Simulation summary

Q: What does r²SCAN+rVV10 give for CoAl2Se4 (I-4)?
A: The enthalpy of formation is -0.80 eV per atom.

Task: estimate the r2SCAN result for NaCoTaS3 (P3m1).
Answer: volume 17.7 Å3/atom

Task: estimate the r2SCAN result for Sr2CoO4 (P21/c).
Answer: enthalpy of formation -2.31 eV per atom

Q: What does r²SCAN+rVV10 give for NiRh4Bi5 (Cmcm)?
A: The net magnetic moment μ is 0.00 Bohr magnetons per atom.

Task: estimate the r²SCAN+U result for SrCeMnCrO6 (P21).
Answer: bulk modulus 161 GPa

Task: estimate the r2SCAN result for a (0001) slab of BaIn2Ge6As2 (P-3m1).
Answer: work function 1.41 eV

Q: What does r2SCAN give for CoSc2VN4 (Pmn21)?
A: The largest site-resolved magnetic moment is 1.95 Bohr magnetons, the saturation magnetization is 0.00 T, the Fermi-level spin polarization magnitude is 0.00 % and the ferromagnetic stabilization energy relative to the lowest competing magnetic order is -11.7 meV per magnetic atom.

Task: estimate the r2SCAN result for the (111) surface of Cs2AgInCl6 double perovskite (Fm-3m) (remark: may be polar).
Answer: specific surface energy 0.39 J/m²

Task: estimate the r2SCAN result for In2Ti2O7 (C2/m).
Answer: enthalpy of formation -2.62 eV per atom

Q: What does HSE06 fit to orders give for NiFe3O5F (P21) (transition: Néel)?
A: The mean-field Néel temperature T_N from HSE06 energy mapping is 898 K, the Curie-Weiss temperature from HSE06 energy mapping is -837 K, the HSE06 spin-wave bandwidth from exchange constants fitted to magnetic orderings is 104 meV and the magnon velocity from HSE06 energy mapping is 27.9 km s⁻¹.

Task: estimate the r²SCAN+rVV10 result for Ga2TiS5 (Pnma).
Answer: enthalpy of formation -1.03 eV per atom

Q: What does r2SCAN give for TiTa3C (P2/m)?
A: The density is 12.96 g cm⁻³, the E_hull (compound itself excluded from the hull) is 90 meV/atom, the cohesive energy is 7.59 eV per atom and the total density of states (TDOS) at EF is 0.82 per eV per atom.

Task: estimate the r2SCAN result for a (110) slab of Mo3Mn (P4/mmm).
Answer: specific surface energy 2.65 J/m²

Q: What does r2SCAN give for AcFe2Ge2 (C2/m)?
A: The largest site-resolved magnetic moment is 2.88 Bohr magnetons, the saturation magnetization is 0.00 T, the Fermi-level spin polarization magnitude is 0.00 % and the ferromagnetic stabilization energy relative to the lowest competing magnetic order is -147 meV per magnetic atom.

Q: What does r2SCAN give for Y5C3P (P21/m)?
A: The net magnetic moment μ is 0.16 Bohr magnetons per atom.

Q: What does r²SCAN+rVV10 give for Hg2Ru2O7 (Fd-3m)?
A: The E_hull (compound itself excluded from the hull) is -65 meV/atom.

Task: estimate the r2SCAN result for Sc3Si (Pnma).
Answer: enthalpy of formation -0.49 eV per atom

Task: estimate the r²SCAN+rVV10 result for Co2RhBi3 (P63/mcm).
Answer: computed bandgap energy 0.00 eV

Task: estimate the r²SCAN+rVV10 result for PtIrBr7 (C222).
Answer: enthalpy of formation -0.33 eV per atom

Q: What does AMSET (on r²SCAN's bands) give for Ba2TeSe (R-3m) (light: 405, lifetime: 1, gap: HSE06, bands: semilocal)?
A: The electron mobility in the cell is 24.0 cm²/(V s) and the μh in the photovoltaic cell is 12.8 cm²/(V s).

Task: estimate the r²SCAN+U result for YMnO2(BO3) (Pmmn).
Answer: net magnetic moment μ 0.00 Bohr magnetons per atom

Q: What does r2SCAN give for Sc2B (R-3m)?
A: The volume is 20.2 Å3/atom.

Q: What does r²SCAN+rVV10 give for Sn2GeO6 (P-31m)?
A: The enthalpy of formation is -1.71 eV per atom.

Q: What does r²SCAN+rVV10 give for MgPNS2 (I41/a)?
A: The volume is 19.0 Å3/atom.

Q: What does r2SCAN give for Y4InN5 (P3m1)?
A: The volume is 14.8 Å3/atom.

Q: What does r²SCAN+U give for a (100) slab of Lu5Cu3O12 (I213)?
A: The specific surface energy is 1.54 J/m².

Q: What does r²SCAN+rVV10 give for InSbO3 (Pnma)?
A: The density is 6.73 g cm⁻³, the E_hull (compound itself excluded from the hull) is 32 meV/atom and the cohesive energy is 4.45 eV per atom.

Task: estimate the r2SCAN result for LiPt2Al (I4/mmm).
Answer: enthalpy of formation -1.01 eV per atom

Q: What does r2SCAN give for Th2Tc2Ga (Immm)?
A: The net magnetic moment μ is 0.00 Bohr magnetons per atom.

Q: What does r2SCAN give for SmAgUO5 (P21/c)?
A: The enthalpy of formation is -2.90 eV per atom.

Task: estimate the r2SCAN result for Sr3O2(SO4) (P-1).
Answer: density 4.09 g cm⁻³, E_hull (compound itself excluded from the hull) 42 meV/atom and cohesive energy 5.14 eV per atom

Q: What does r2SCAN give for Ca5VP4 (Pmc21)?
A: The net magnetic moment μ is 0.00 Bohr magnetons per atom.